r2SCAN ΔSCF on r2SCAN+rVV10 geometries predicts that an N atom (bonded to 2 C and Hf; N-C 1.45 Å, N-Hf 2.07 Å; one of 2 alike) of intact adsorbed Hf(NMe2)4 on hydroxylated m-HfO2(-111) termination (per nm²: 2.3 terminal OH, 2.3 μ-OH, 2.3 H2O) (adsorption density 0.76 nm⁻²) (remark: not checked against measurements; at best metastable, as a reacted form is lower; a bond of the surface opens) has a N 1s binding energy shift relative to N bonded to 2 C and one Hf in gas-phase TDMAH of -0.80 eV, an initial-state N 1s binding energy shift (vs. N bound to 2 C and Hf in gaseous TDMAH) of 0.09 eV and a final-state contribution to the N 1s binding energy shift relative to N bonded to 2 C and Hf in gas-phase Hf(NMe2)4 of -0.89 eV.
HSE06 ΔSCF on r2SCAN+rVV10 geometries predicts that an N atom (bonded to C and W; accepting an H bond from O) of intact adsorbed W(NtBu)2(NMe2)2 on a-Al2O3 with OH coverage of 7.2 nm⁻² (adsorption density 0.45 nm⁻²) (remark: not checked against measurements; one small patch, and a learned potential made the glass; the surface is metastable, as it has a lower form; at best metastable, as a reacted form is lower) has a core-level N 1s binding-energy shift (relative to N bonded to C and W in gaseous W(NtBu)2(NMe2)2) of 0.24 eV.
r2SCAN ΔSCF on r2SCAN+rVV10 geometries gives an N atom (in C2H7NSSb; bonded to 2 C and Sb; accepting an H bond from O) of the adsorbed product of the step O-Sb(NMe2)2* + H2S → O-Sb(NMe2)(SH)* + HNMe2 (earlier: Sb(NMe2)3 binds at O-H and loses NMe2 as HNMe2) on α-cristobalite SiO2(101) slab with single (Q3) silanols at a coverage of 4.9 nm⁻² (adsorption density 0.61 nm⁻²) (remark: not checked against measurements; the product may have lower forms; less sure, as electrons probably drifted into a level that the hole pulls down) a core-level N 1s binding-energy shift (relative to N bonded to 2 C and Sb in gaseous Sb(NMe2)3) of 1.03 eV and a final-state (screening) part of the N 1s shift (relative to N bonded to 2 C and Sb in gaseous Sb(NMe2)3) of -0.51 eV.
r2SCAN ΔSCF on HSE06 geometries predicts that an N atom (bonded to 3 Si at 1.75 to 1.95 Å; 2.4 Å from the defect's centre; 3.6 Å into the amorphous Si3N4 from the interface at the N face (000-1) of GaN) at interstitial H (charge +1; 1.9 Å into the amorphous Si3N4 from the interface at the N face (000-1) of GaN) in a stack of Si3N4 on the polar planes of GaN (remark: atoms' shifts narrowly missed their lab check; one small model of the interface; includes this model's interface dipole) has a N 1s core-level shift (CLS) from the mean binding energy inside the GaN in the absence of the defect of 1.30 eV.
r2SCAN ΔSCF on r2SCAN+rVV10 geometries predicts that an N atom (bonded to H and 2 C, and to Ru of the surface; donating an H bond to O) of intact adsorbed HNEt2 on O(2×2)/Ru(0001) surface with hcp-site O at 1/4 ML coverage (adsorption density 0.99 nm⁻²) (remark: not checked against measurements) has a core-level N 1s binding-energy shift (relative to N bonded to H and 2 C in gaseous HNEt2, after adding the adsorbate-free surface's work function) of 0.02 eV, an initial-state part of the N 1s shift (relative to N bonded to H and 2 C in gaseous HNEt2, after adding the adsorbate-free surface's work function) of 2.79 eV and a final-state (screening) part of the N 1s shift (relative to N bonded to H and 2 C in gaseous HNEt2, after adding the adsorbate-free surface's work function) of -2.77 eV.
PBEsol ΔSCF on HSE06 geometries gives an N atom (bonded to 1 Si at 1.70 Å and 3 Ga at 2.02 to 2.08 Å; bonded to the added Si; 1.5 Å into the GaN from the interface at the Ga face (0001) of GaN) at a Ga dangling bond (backed by three N) with Si in place of the Ga (charge +2; 1.4 Å into the GaN from the interface at the Ga face (0001) of GaN) in a stack of Al2SiO5-on-GaN heterostructure with (0001) substrate orientation (remark: atoms' shifts narrowly missed their lab check; one small model of the interface) a defect-induced shift in the N 1s binding energy of the same atom of 1.63 eV, an initial-state part of the defect-induced N 1s BE shift (same atom, with vs. without the defect) of 1.59 eV and a final-state relaxation contribution to the N 1s BE shift vs. the same atom with no defect of 0.04 eV.
HSE06 ΔSCF gives an N atom (bonded to 1 H at 1.01 Å, 1 Al at 1.91 Å and 2 Ga at 1.97 Å; bonded to the added H; 6.1 Å into the Al0.25Ga0.75N from the interface at the N face (000-1) of Al0.25Ga0.75N) at interstitial H (charge +1; 5.1 Å into the Al0.25Ga0.75N from the interface at the N face (000-1) of Al0.25Ga0.75N) in a stack of SiO2 on the polar planes of Al0.25Ga0.75N (remark: atoms' shifts narrowly missed their lab check; one small model of the interface) a defect-induced shift in the N 1s binding energy of the same atom of 1.24 eV.
r2SCAN ΔSCF on r2SCAN+rVV10 geometries gives an N atom (bonded to 2 C and Si) of intact adsorbed SiMe2(NMe2)2 on bare InP(110) (coverage 0.68 per nm²) (remark: not checked against measurements) a N 1s core-electron binding energy shift (ΔCEBE) from N with 2 C and one Si as bonded neighbors in an isolated Me2Si(NMe2)2 molecule of 0.06 eV, an initial-state contribution to the N 1s core-level shift relative to N bonded to 2 C and Si in gas-phase SiMe2(NMe2)2 of 1.29 eV and a final-state contribution to the N 1s binding-energy shift relative to N bonded to 2 C and Si in gas-phase SiMe2(NMe2)2 of -1.23 eV.
r2SCAN ΔSCF gives an N atom (bonded to 6 Ta at 2.18 to 2.29 Å; 3.2 Å from the defect's centre; 4.4 Å into the electrode from the electrode's outer plane) at an N vacancy (4.4 Å into the electrode from the electrode's outer plane) in a stack of amorphous Al2O3 between TaN(001) electrodes with 4.8 more O per nm² (remark: atoms' shifts narrowly missed their lab check; one small model of the interface; the stack has a lower, rebuilt form) a defect-induced shift in the N 1s binding energy of the same atom of -0.40 eV.
RPBE ΔSCF on r2SCAN+rVV10 geometries predicts that an N atom (in CH3N; bonded to C, and to 3 W of the surface) of the adsorbed product of the step NMe2* → NMe* + CH3* (earlier: NMe2 is adsorbed alone) on pristine tungsten (110) substrate (adsorption density 0.88 nm⁻²) (remark: not checked against measurements; the product may have lower forms) has a core-level N 1s binding-energy shift (relative to N bonded to H and 2 C in gaseous HNMe2, after adding the adsorbate-free surface's work function) of -2.58 eV.
r2SCAN ΔSCF on r2SCAN+rVV10 geometries predicts that an N atom (in C2H10N3Si; bonded to 2 C and Si) of the adsorbed product of the step N-SiH(NMe2)2* + N2H4 → N-SiH(NMe2)(NHNH2)* + HNMe2 (earlier: SiH(NMe2)3 binds at N-H and loses NMe2 as HNMe2) on NH2- and NH-covered beta-phase Si3N4(0001) (6.0 and 6.0 per nm², respectively) (adsorption density 0.67 nm⁻²) (remark: not checked against measurements; the product may have lower forms) has a N 1s core-level shift (CLS) referenced to N with 2 C and one Si as bonded neighbors in the free tris(dimethylamino)silane (3DMAS) molecule of -0.98 eV, an initial-state N 1s CLS (ref.: N bonded to 2 C and Si in gas-phase TDMAS, SiH(NMe2)3) of -0.14 eV and a screening contribution to the N 1s binding-energy shift relative to N bonded to 2 C and Si in tris(dimethylamino)silane vapour of -0.84 eV.
HSE06 ΔSCF gives an N atom (bonded to 1 Al at 1.92 Å and 3 Ga at 1.94 to 1.97 Å; 3.2 Å from the defect's centre; 1.0 Å into the Al0.25Ga0.75N from the interface at the Ga face (0001) of GaN) at an N vacancy (charge +1; 1.6 Å into the GaN from the interface at the Ga face (0001) of GaN) in a stack of coherent epitaxial film of Al0.25Ga0.75N on the (0001) surface of GaN (remark: atoms' shifts narrowly missed their lab check; one small model of the interface; the alloy is an ordered stand-in) a defect-induced shift in the N 1s binding energy of the same atom of 0.39 eV.
r2SCAN ΔSCF gives N on B's site next to N on B's site in h-BN in P63/mmc (at the measured lattice, charge 0, atom: N with 3 N at 1.46 to 1.52 Å, part of the defect) (remark: such values missed their lab check) a ΔEB(N 1s) relative to the perfect crystal of 3.53 eV, an initial-state component of the nitrogen 1s XPS chemical shift, referenced to the defect-free host of 3.92 eV and a final-state relaxation contribution to the N 1s BE shift from the perfect-lattice value of -0.39 eV.
r2SCAN ΔSCF on r2SCAN+rVV10 geometries gives an N atom (bonded to H, C and N, and to Ta of the surface) of intact adsorbed benzotriazole on distorted cubic TaN(100) without adsorbates (adsorption density 0.65 nm⁻²) (remark: not checked against measurements; the thin slab distorts; the surface is metastable, as it has a lower form; the slab is probably too thin, so it may be 0.4 eV off) a core-level N 1s binding-energy shift (relative to N bonded to H, C and N in gaseous benzotriazole, after adding the adsorbate-free surface's work function) of -2.88 eV, an initial-state part of the N 1s shift (relative to N bonded to H, C and N in gaseous benzotriazole, after adding the adsorbate-free surface's work function) of -0.25 eV and a final-state (screening) part of the N 1s shift (relative to N bonded to H, C and N in gaseous benzotriazole, after adding the adsorbate-free surface's work function) of -2.63 eV.
PBEsol ΔSCF on r2SCAN+rVV10 geometries predicts that an N atom (bonded to 2 C and Ge; N-C 1.44 to 1.45 Å, N-Ge 1.82 Å; one of 2 alike) of intact adsorbed Ge(NMe2)4 on pristine copper (111) substrate (adsorption density 1.14 nm⁻²) (remark: not checked against measurements; the hole is probably overscreened in this small cell) has a core-level N 1s binding-energy shift (relative to N bonded to 2 C and Ge in gaseous Ge(NMe2)4, after adding the adsorbate-free surface's work function) of 0.57 eV.
HSE06 ΔSCF gives an N atom (bonded to 3 Si at 1.70 to 1.77 Å; 2.5 Å from the defect's centre; 0.4 Å into the amorphous Si4O5N2 from the interface) at an O vacancy with added NH (charge 0; 0.2 Å into the amorphous Si4O5N2 from the interface) in a stack of Si(001)–Si4O5N2 interface (remark: atoms' shifts narrowly missed their lab check; one small model of the interface) a defect-induced shift in the N 1s binding energy of the same atom of 0.21 eV.
HSE06 ΔSCF on r2SCAN+rVV10 geometries gives an N atom (bonded to 2 C and Hf, and to Si of the surface) of intact adsorbed Hf(NMe2)4 on Si0.5Ge0.5(100), with OH on each dimer's Si and H on its Ge, on alternate sides of the row (coverage 0.82 per nm²) (remark: not checked against measurements; one random arrangement of the alloy; at best metastable, as a reacted form is lower) a N 1s binding energy shift relative to N bonded to 2 C and one Hf in gas-phase TDMAH of 0.59 eV.
HSE06 ΔSCF on r2SCAN+rVV10 geometries predicts that an N atom (in C12H29N3Ta; bonded to 2 C and Ta; one of 2 alike) of the adsorbed product of the step O-H* + Ta(NtBu)(NEt2)3 → O-Ta(NtBu)(NEt2)2* + HNEt2 on hydroxylated hexagonal La2O3(0001), with 10.0 OH per nm² (coverage 0.83 per nm²) (remark: not checked against measurements; one of several forms of this termination; the surface is metastable, as it has a lower form; the product may have lower forms; a little less sure, as it converged slowly) has a N 1s XPS binding-energy shift relative to the N with 2 C neighbours and one Ta neighbour in gas-phase Ta(NtBu)(NEt2)3 of -1.58 eV.
r2SCAN ΔSCF on HSE06 geometries predicts that an N atom (bonded to 3 Si at 1.67 to 1.79 Å; 3.3 Å from the defect's centre; 4.1 Å into the amorphous Si3N4 from the interface) at a Si dangling bond (backed by three N) with B in place of the Si (charge 0; 6.6 Å into the amorphous Si3N4 from the interface) in a stack of SiO2 on Si3N4 (remark: atoms' shifts narrowly missed their lab check; one small model of the interface) has a N 1s core-level shift with respect to the mean binding energy in the interior of a-Si3N4 without the defect of -0.16 eV.
RPBE ΔSCF on r2SCAN+rVV10 geometries predicts that an N atom (bonded to 2 C and Hf, and to Ti of the surface; N-C 1.46 to 1.47 Å, N-Hf 2.29 Å, N-surface Ti 2.28 Å; one of 2 alike) of intact adsorbed HfCp(NMe2)3 on bare TiN(100) (coverage 0.86 per nm²) (remark: not checked against measurements; the hole is probably overscreened in this small cell) has a core-level N 1s binding-energy shift (relative to N bonded to 2 C and Hf in gaseous HfCp(NMe2)3, a mean over 3 such atoms, after adding the adsorbate-free surface's work function) of -1.10 eV.
r2SCAN ΔSCF on r2SCAN+rVV10 geometries gives an N atom (bonded to 2 C and Zr, and to Ru of the surface; one of 2 alike) of intact adsorbed ZrCp(NMe2)3 on pristine RuAl (110) facet (adsorption density 1.00 nm⁻²) (remark: not checked against measurements) a core-level N 1s binding-energy shift (relative to N bonded to 2 C and Zr in gaseous ZrCp(NMe2)3, a mean over 3 such atoms, after adding the adsorbate-free surface's work function) of 0.61 eV, an initial-state part of the N 1s shift (relative to N bonded to 2 C and Zr in gaseous ZrCp(NMe2)3, a mean over 3 such atoms, after adding the adsorbate-free surface's work function) of 2.74 eV and a final-state (screening) part of the N 1s shift (relative to N bonded to 2 C and Zr in gaseous ZrCp(NMe2)3, a mean over 3 such atoms, after adding the adsorbate-free surface's work function) of -2.13 eV.
r2SCAN ΔSCF on HSE06 geometries predicts that an N atom (bonded to 4 Ga at 1.90 to 2.00 Å; 2.5 Å from the defect's centre; 1.6 Å into the GaN from the interface at the Ga face (0001) of GaN) at interstitial H (charge -1; 0.1 Å into the amorphous Al2O3 from the interface at the Ga face (0001) of GaN) in a stack of Al2O3-on-GaN heterostructure with (0001) substrate orientation (remark: atoms' shifts narrowly missed their lab check; one small model of the interface; the glass has partly ordered) has a N 1s core-level shift (CLS) from the mean binding energy inside the GaN in the absence of the defect of -0.92 eV.
HSE06 ΔSCF on r2SCAN+rVV10 geometries gives an N atom (in C2H6N; bonded to 2 C, and to 2 Zn of the surface) of the adsorbed product of the step ZrCp(NMe2)3 → Zr(C5H5)(NMe2)2* + NMe2* on bare wurtzite ZnO(10-10) (coverage 0.75 per nm²) (remark: not checked against measurements; the product may have lower forms) a N 1s BE shift relative to the average over 3 N atoms with 2 C and one Zr neighbor in free ZrCp(NMe2)3 molecules of 0.00 eV.
r2SCAN ΔSCF on HSE06 geometries gives an N atom (bonded to 3 Ga at 1.85 to 1.86 Å; 0.0 Å from the defect's centre; 1.1 Å into the GaN from the interface at the N face (000-1) of GaN) at an N dangling bond (backed by three Ga) (charge -1; 1.1 Å into the GaN from the interface at the N face (000-1) of GaN) in a stack of HfO2-on-GaN heterostructure with (0001) substrate orientation (remark: atoms' shifts narrowly missed their lab check; one small model of the interface) a defect-induced shift in the N 1s binding energy of the same atom of -2.04 eV.